[ωB97M-V/SMD//B3LYP-D4] the aqueous cleavage of the Ti-N bond of TiF3-NH2 (a cluster model of the oxidised surface of a nitride of Ti) by H3PO4, 3 further explicit waters, etchant at 1 mol/L, a path on which the metal first binds the new group (remark: this method missed its lab check; the change with temperature is unreliable; the metal has fewer neighbors than in many solids, so may react far more easily than its film; the metal may hold too few waters; ωB97M-V's barriers on metals are below measured ones): Gibbs energy barrier at 80 °C (largest rise from the reactants or any minimum reached first) = 51.2 kJ/mol, log10 of the Eyring rate per bond in s⁻¹ (80 °C, 1 mol/L of etchant) = 5.3, Gibbs energy barrier at 160 °C (largest rise from the reactants or any minimum reached first) = 52.3 kJ/mol, log10 of the Eyring rate per bond in s⁻¹ (160 °C, 1 mol/L of etchant) = 6.7